According to PET-OMat-S+D3(BJ) (machine-learned potential), Cd4SeTeS2 (Amm2) (-0.8% biaxial strain in the (100) plane) has a strain energy E_s of 0.847 meV/atom and an average of the two in-plane principal stresses (tension taken as positive) of -0.591 GPa.

At the PET-MAD-S 1.6 (machine-learned potential) level, tetragonal Pd2Ge (P4/nmm, tetragonal) (+2.4% biaxial strain in the (001) plane, other dimensions held) shows a strain energy E_s of 17.28 meV/atom and an average of the two in-plane principal stresses (tension taken as positive) of 6.981 GPa.

According to r2SCAN+D3(BJ)-ATM, 27H-SiC (P3m1, trigonal) (+1% biaxial strain in the (0001) plane, other dimensions held) has a strain energy E_s of 4.020 meV/atom and an average of the two in-plane principal stresses (tension taken as positive) of 6.144 GPa.

According to r2SCAN, trigonal InGa3Sb2As2 (P3m1, trigonal) (+3.6% uniaxial strain along [1-100], other dimensions held) has a strain energy E_s of 9.973 meV/atom and a uniaxial stress (tension positive) of 3.228 GPa.

According to r2SCAN, hexagonal Ba3As2Sb (P-62m, hexagonal) (-2.4% biaxial strain in the (10-10) plane) has a strain energy E_s of 7.666 meV/atom and an average of the two in-plane principal stresses (tension taken as positive) of -1.268 GPa.

According to r2SCAN+D3(BJ)-ATM, C6H9N3S2 (P21) (-2.4% biaxial strain in the (001) plane) has a strain energy E_s of 0.739 meV/atom and an average of the two in-plane principal stresses (tension taken as positive) of -0.384 GPa.

At the PBEsol level, cubic Ba6ZrO8 (Fm-3m, cubic) (+4.5% shear strain between [110] and [001]) shows a strain energy E_s of 5.186 meV/atom and a shearing stress (τ) of 1.820 GPa.

At the PET-OMat-S (machine-learned potential) level, monoclinic Ta3Nb2VAs3P3 (C2, monoclinic) (+4.5% uniaxial strain along [001], other dimensions held) shows a strain energy E_s of 33.10 meV/atom and a uniaxial stress (tension positive) of 13.32 GPa.

According to HSEsol, rock-salt CdSe (+1.8% shear strain between [110] and [001]) has a strain energy E_s of 0.704 meV/atom and a shearing stress (τ) of 0.573 GPa.

According to r2SCAN, tetragonal CuPN2 (I-42d, tetragonal) (+1.6% biaxial strain in the (100) plane, other dimensions held) has a strain energy E_s of 7.099 meV/atom and an average of the two in-plane principal stresses (tension taken as positive) of 7.794 GPa.

According to PBEsol, rhombohedral CeNF (R-3m, rhombohedral) (+3.6% shear strain between [1-100] and [0001]) has a strain energy E_s of 3.908 meV/atom and a shearing stress (τ) of 2.467 GPa.

According to PBEsol, trigonal K2NaTa3O9 (P-3m1, trigonal) (-1.6% biaxial strain in the (0001) plane) has a strain energy E_s of 7.526 meV/atom and an average of the two in-plane principal stresses (tension taken as positive) of -5.726 GPa.